We ran r2SCAN meta-GGA on orthorhombic HfTi2Se (Cmcm) and found that its ΔH_f is -0.74 eV per atom.
We ran SevenNet-l3i5 (machine-learned potential) on monoclinic Ag2In2S3O (Pm) and found that its ΔH_f is -0.52 eV per atom.
We ran DFT (PBEsol) on trigonal RaIrPtO6 (P312) (remark: doubtful) and found that its ΔH_f is -1.21 eV per atom.
When monoclinic In2ZrTe3 (C2/m) is calculated with DFT (PBEsol), the ΔH_f is -0.50 eV per atom.
We ran LAK on cubic BeCd3Te4 (P-43m) and found that its ΔH_f is -0.52 eV per atom.
We ran PET-MAD-S 1.6+D3(BJ) (machine-learned potential) on an atomically thin sheet of monoclinic Zr2Sn2S7Se (Pm) (1-layer slab) and found that its ΔH_f is -1.11 eV per atom.
We ran optPBE-vdW on orthorhombic ordered HgSe0.6Te0.4 (Imm2) (remark: doubtful: it includes the strain energy of another functional's geometry) and found that its ΔH_f is -0.08 eV per atom.
We ran DFT (PBEsol) on triclinic Be2SnSiSb2As2 (P1) and found that its ΔH_f is -0.03 eV per atom.